- intermetallic Mo$_2$Co$_3$Al (space group #194): EAM (force field) (remark: without LO-TO splitting) highest-frequency Γ mode without LO–TO splitting 421 cm-1